Calculated properties

Formula; System; Method; Remark; log10 of the reactive sticking probability at 300 °C, assuming no blocking by the layer
the reaction Si2Cl6* → SiCl2SiCl3* + Cl* on Si-terminated tetragonal MoSi2(112) precovered with 3.2 N(CH3)2 per nm²; 1.24 nm² cell; harmonic transition-state theory on RPBE//rev-vdW-DF2; "the barrier may be too low, as DFT didn't follow the whole path; may be too fast, as any rise to the separated fragments isn't counted"; -15.8